Calculated properties

Formula  System  Theory  Remark  Thermochemical onset at 0 K [eV]
gas-phase dissociative ionization e⁻ + GeMeBr2 → GeMeBr⁺ + Br + 2 e⁻  -  ωB97M-V//ωB97X-D3(BJ)  not checked against measurements  10.60
gas-phase electron-impact dissociative ionization e + HfCl$_{3}$(OAc) → HfCl$_{2}$(OAc)⁺ + Cl + 2e  -  ωB97M-V//ωB97X-D3(BJ)  not checked against measurements  11.53
the gas-phase dissociative ionization e⁻ + PCl2(NEtMe) → PCl(NEtMe)⁺ + Cl + 2 e⁻  -  ωB97M-V//ωB97X-D3(BJ)  not checked against measurements  10.02
gas-phase dissociative electron attachment e⁻ + BMe(OiPr) → B(OiPr) + CH3⁻  -  B2GP-PLYP-D3(BJ)//ωB97X-D3(BJ)  not checked against measurements  2.43
gas-phase dissociative electron attachment e⁻ + Me2NNH2 → CH3N(CH2)NH2 + H⁻  parent molecule: 1,1-dimethylhydrazine  r²SCAN-D4//ωB97X-D3(BJ)  not checked against measurements  3.05
gas-phase ion-pair formation e⁻ + Bi(OMe)3 → Bi(OMe)2⁻ + OCH3⁺ (rearranged) + e⁻  -  r²SCAN-D4//ωB97X-D3(BJ)  not checked against measurements  8.63
gas-phase dissociative ionization e⁻ + AsPhCl2 → AsCl2⁺ + Ph + 2 e⁻  -  ωB97M-V//ωB97X-D3(BJ)  not checked against measurements  11.70
electron-impact ion-pair formation from gas-phase SiH$_{3}$SiH yielding SiH⁺ and SiH$_{3}$⁻  -  r²SCAN-D4//ωB97X-D3(BJ)  not checked against measurements  9.41
dissociative ionization of gaseous FeBr$_{2}$(CO) to FeBr$_{2}$⁺ + CO + 2e⁻ by electron impact  -  ωB97M-V//ωB97X-D3(BJ)  not checked against measurements  10.52
gas-phase dissociative electron attachment e⁻ + tBuF → CH3CF(CH2)CH3 + H⁻  parent molecule: tert-butyl fluoride  r²SCAN-D4//ωB97X-D3(BJ)  not checked against measurements  3.48
dissociative electron attachment to gas-phase PO$_{2}$Br yielding O⁻ and POBr  -  PBE0-D3(BJ)//ωB97X-D3(BJ)  not checked against measurements  3.48
the gas-phase dissociative electron attachment e⁻ + WF6(SMe2) → WF6⁻ + Me2S  -  r²SCAN-D4//ωB97X-D3(BJ)  not checked against measurements  -2.45
dissociative electron attachment to gas-phase TiH$_{2}$F$_{2}$ yielding F⁻ and TiH$_{2}$F  -  r²SCAN-D4//ωB97X-D3(BJ)  not checked against measurements  3.07
electron-induced ion-pair dissociation of gaseous Fe(CO)$_{4}$(NH$_{3}$) into CO⁺ and Fe(CO)$_{3}$(NH$_{3}$)⁻  -  PBE0-D3(BJ)//ωB97X-D3(BJ)  not checked against measurements; the double hybrid and the other functionals disagree  14.46
the gas-phase dissociative electron attachment e⁻ + GeHMe2 → GeHMe + CH3⁻  -  ωB97M-V//ωB97X-D3(BJ)  not checked against measurements  2.02
the gas-phase dissociative ionization e⁻ + SiCl(OEt) → Si(OEt) + Cl⁺ + 2 e⁻  -  CCSD(T)//ωB97X-D3(BJ)  not checked against measurements  17.52